First-principles data

Calculations on a surface Si atom (bonded to 3 O, and to C of the adsorbate; 1.7 Å below the adsorbate-free surface's top heavy atom) beside reacted GaMe (split into GaHO (with OH from the slab, with no bond to the surface) and CH3 (on Si)) on α-cristobalite SiO2(101) with 4.9 single silanols per nm² (coverage 0.61 per nm²) with PBEsol ΔSCF on r2SCAN+rVV10 geometries (remark: its lab check passed, but had no case like this; other products may be lower) yield a Si 2p3/2 core-electron binding energy (CEBE) from the adsorbate-free substrate's vacuum level on a scale anchored to one measured line of 107.70 eV and a silicon 2p3/2 core-electron binding energy shift (ΔCEBE) from the same level in the substrate of -0.70 eV.

Calculations on phosphorus incorporated on the carbon sublattice in 3C-carborundum (charge +1) with HSE06 hybrid DFT yield a direction-independent on-site spring constant k of phosphorus of 26.8 eV/Å².

Calculations on the germanium-carbon pair (Ge_{Si}–C_{Si}) in β-trisilicon tetranitride (charge 0, atom: Ge with 4 N at 1.82 to 1.85 Å, part of the defect) with r2SCAN ΔSCF (remark: such values missed their lab check) yield a Ge 2p binding energy minus that of germanium substituting for silicon in charge state 0 of 0.04 eV, an initial-state contribution to the Ge 2p core-level shift relative to substitutional Ge on the Si site in charge state 0 of 0.06 eV and a core-hole screening contribution to the Ge 2p binding-energy shift with respect to substitutional Ge_Si with charge 0 of -0.02 eV.

Calculations on an O atom (bonded to 2 In, 1 Ga and 1 Zn; to 2 In and 1 Ga without the defect; 3.93 Å from the defect) at interstitial H (charge +1; as a hydroxyl; nearest metals Zn at 2.3 Å, Zn at 2.5 Å, Zn at 2.5 Å, In at 2.6 Å and In at 2.7 Å) in amorphous In-Ga-Zn oxide (In:Ga:Zn = 3:1:2) with LAK on r2SCAN geometries (remark: such values missed their lab check; a learned potential made the glass) yield a C_Q(¹⁷O) of 3.24 MHz.

With DFT (PBEsol), we obtain for the band of the Si-H stretch of SiH bonded to Ge and two Si (one mode per cell) at the reacting site after the step SiH2Cl2(g) → SiHCl2* + H* (at two bonded surface atoms (bare Ge and bare Ge)) on otherwise hydrogen-terminated Si(110) surface (1.3 nm² cell) (remark: not checked against measurements; the product may have lower forms) an IR intensity per cell from the dynamic dipole normal to the surface of 0.3 km/mol.

With r2SCAN+rVV10, we obtain for wurtzite Al0.75Sc0.25N containing 16.7 at.% yttrium relative to total cations ((0001) film at -1% biaxial strain, one quasi-random Al28Sc12Y8N48 cell) (remark: this method missed its lab check) an ion-clamped dielectric constant perpendicular to c of 5.23 and an electronic dielectric constant along [0001] of 5.40.

Calculations on a-InGaZnO4:O_i (at a site where it rests at charge 0 as a peroxide ion, with O bonded to Zn at 1.95 Å, Zn at 2.06 Å, and O bonded to Ga at 1.90 Å, In at 2.32 Å, Fermi level at the conduction band minimum, against ½O2) with HISS (remark: a learned potential made the glass; not checked against measurements, and a related check on crystals missed; one site in one model) yield a defect formation energy E^f[X^q] for q = 0 of 0.62 eV and a defect formation energy E^f[X^q] for q = -2 of -1.59 eV.

With r2SCAN+rVV10, we obtain for the band of the twist of CH2 bonded to C and three Ru (mixed with the wag of CH2 bonded to C and three Ru; one mode per cell) at the reacting site before the step Et* + H* → C2H6 (earlier: C2H6 dissociates at a bond to H) on bare Ru(0001) (1.0 nm² cell) (remark: not checked against measurements) an IR intensity per cell from the dynamic dipole normal to the surface of 0.2 km/mol.

With transition-state theory on r2SCAN+rVV10, we obtain for tetrakis(dimethylamido)hafnium adsorbed on a full inhibitor layer of ethanol (bound by EtOH + OH* → C2H5O* + H2O; 5.4 per nm²) on a-Al2O3 with a surface OH coverage of 7.2 per nm² (1.11 nm² cell, gas at 10 Pa) (remark: not checked against measurements; one patch of a glass that a learned potential made; the slab has a lower form; with estimated vibrations) a log10 of the equilibrium fractional coverage by the intact molecule at 250 °C, ignoring reactions of -8.2.

Calculations on N-site Se at a full basal ⟨a⟩ screw dislocation in gallium mononitride (GaN) (space group P6_3mc) (Burgers vector 1/3⟨11-20⟩, line along ⟨11-20⟩, core structure: shuffle set, in the middle of a six-membered ring, one defect per 12.7 Å of line) with HSE06 on r2SCAN geometries (remark: the same calculation in r2SCAN missed its lab check in Si) yield a dislocation binding energy for a Fermi level 0.16 eV above the valence band maximum, positive if attractive of 1.20 eV and a dislocation binding energy for a Fermi level 2.98 eV above the valence band maximum, positive if attractive of 1.20 eV.

Calculations on copper incorporated on the silicon sublattice in sinoite (disilicon dinitride oxide) (charge -2, spin 1/2, about C1 symmetry, nucleus: Cu with 1 O at 1.85 Å and 3 N at 1.89 to 2.02 Å, part of the defect and with the most spin) with DD-PBE0 on HSE06 geometries (remark: not checked against measurements) yield a CQ(⁶³Cu) of 110 MHz.

With r2SCAN ΔSCF on r2SCAN+rVV10 geometries, we obtain for a Cl atom (bonded to 3 La of the surface) of the adsorbed product of the step MoO2Cl2 → MoO2Cl* + Cl* on bare hexagonal La2O3(0001) (coverage 0.83 per nm²) (remark: not checked against measurements; the product may have lower forms) a Cl 2p3/2 CLS in the initial-state approximation, relative to Cl bonded to Mo in isolated MoO2Cl2 molecules of -2.22 eV.

Calculations on a C atom (in C8H10O2Ru; bonded to O and Ru, and to 2 W of the surface) of the adsorbed product of the step Ru(dmbd)(CO)3 → Ru(dmbd)(CO)2* + CO* (dmbd = 2,3-dimethylbutadiene) on W(110) (clean surface) (coverage 0.88 per nm²) with r2SCAN on r2SCAN+rVV10 geometries (remark: the product may have lower forms) yield a C Bader charge (ground state) of 0.21 e, a net Bader charge of the core-ionized carbon atom, core-hole charge included of -0.42 e and an adsorbate's uptake of Bader electrons in response to core ionisation (overstates the charge transfer) of 1.01.

Calculations on interstitial H near the interface of amorphous Al2O3 on β-Ga2O3(-201) (1.2 Å into the amorphous Al2O3 from interface 2, bonded to 1 O at charge +1, bonded to 1 Ga at charge -1) with HSE06 hybrid DFT (remark: one site in one model; this method missed its lab check; includes rebonding) yield a configuration-coordinate difference ΔQ between the +1 and -1 charge states of 6.3 amu^½ Å.

With ωB97M-V//ωB97X-D3(BJ), we obtain for the gas-phase dissociative ionization e⁻ + BMe2(NEt2) → BMe2 + NEt2⁺ (rearranged) + 2 e⁻ (remark: not checked against measurements) a thermochemical reaction threshold ΔE(0 K) of 10.40 eV.

Calculations on gaseous IrF2Cl⁺ (quartet, cation of: chlorodifluoroiridium) with ωB97X-D3(BJ) (remark: a ground state's spin is unsure) yield an Ir Hirshfeld charge of 0.86 e, a net charge on each F atom from Hirshfeld population analysis of -0.08 e, a Cl Hirshfeld charge of 0.30 e, a Hirshfeld spin population on the Ir atom of 1.95, a spin population (Hirshfeld) of each fluorine atom of 0.28 and a Hirshfeld spin population on the Cl atom of 0.50.

Calculations on a neutral Be atom interacting with a neutral Si atom in vacuum (lowest electronic state found, relative to the separate atoms) with scalar-relativistic CCSD(T) (remark: not checked against measurements) yield an energy relative to the separated atoms at R = 1.2 Å of 11.51 eV, an energy relative to the separated atoms at R = 1.3 Å of 7.856 eV, an energy relative to the separated atoms at R = 1.4 Å of 5.119 eV, an energy relative to the separated atoms at R = 1.5 Å of 2.851 eV, an energy relative to the separated atoms at R = 1.6 Å of 1.254 eV and an energy relative to the separated atoms at R = 1.8 Å of -0.489 eV.

With r2SCAN-D4//ωB97X-D3(BJ), we obtain for dissociative ionization of gas-phase CoH(CO)4 by electron impact to give Co(CO)4⁺ + H + 2e⁻ (remark: not checked against measurements; the double hybrid and the other functionals disagree; a ground state's spin is unsure) a thermochemical reaction threshold ΔE(0 K) of 10.79 eV.

Calculations on LaRuSi (space group P4/nmm) (r2SCAN structure) with HSE06 + Boltzmann transport with a constant mean free path (remark: the same calculation in r2SCAN missed its lab check; a component's sign depends on the scattering that is assumed) yield an ordinary low-field Hall coefficient RH for B ∥ a at 295 K (negative for electrons) of 1.13 ×10⁻¹⁰ m³/C, a low-field ordinary RH (295 K, H ∥ c) of 3.19 ×10⁻¹⁰ m³/C and an orientation-averaged normal Hall coefficient at 295 K (low field, negative for n-type conduction) of 1.82 ×10⁻¹⁰ m³/C.

Calculations on the surface step Si3H8* + Br* ⟶ SiH3SiH2SiH2* + HBr* on tetragonal WSi2(112) terminated by Si with r2SCAN+rVV10//rev-vdW-DF2 (remark: the same calculation in rev-vdW-DF2 missed its lab check) yield an Ea relative to separately adsorbed reactants of 1.36 eV.

With r2SCAN-D4//ωB97X-D3(BJ), we obtain for the gas-phase dissociative ionization e⁻ + Si(OMe)2(OiPr) → Si(OMe)(OiPr) + OCH3⁺ (rearranged) + 2 e⁻ (remark: not checked against measurements) a thermochemical reaction threshold ΔE(0 K) of 10.33 eV.

Calculations on the gas-phase fragmentation of AlH(OH)2⁺ to H⁺ and neutral Al(OH)2 with ωB97M-V//ωB97X-D3(BJ) (remark: not checked against measurements; a structure keeps a stray imaginary mode) yield a ΔE_diss(0 K) of 6.48 eV.

Calculations on a neutral Ne atom interacting with a neutral Nb atom in vacuum (lowest electronic state found, spin-unrestricted) with scalar-relativistic r2SCAN yield a net number of unpaired electrons at 0.2 Å of 1, a net number of unpaired electrons at 0.25 Å of 1, a net number of unpaired electrons at 0.3 Å of 1, a net number of unpaired electrons at 0.35 Å of 1, a net number of unpaired electrons at 0.4 Å of 1 and a net number of unpaired electrons at 0.45 Å of 1.

With PBEsol on r2SCAN+rVV10 geometries, we obtain for a substrate-free HfO2 film 5 cation layers thick, cut parallel to the (101) plane of the tetragonal P42/nmc crystal (indexed on a 3.6 × 3.6 × 5.2 Å cell, at +1.5% biaxial strain, bare) (remark: not checked against measurements; it may have no barrier to the lower form; only metastable) a surface energy σ (mean of both faces, relative to the equally strained crystal) of 1.3 J m-2, a total energy minus that of the strain-free bulk P21/c structure of 515.8 meV per cation and an absolute value of the vacuum-level discontinuity across the film of 0.02 eV.